{"formula": "ordered CaSe0.25S0.75", "sg": "Pm-3m", "xc": "HSE06@PBE", "computed band gap [eV]": 3.36}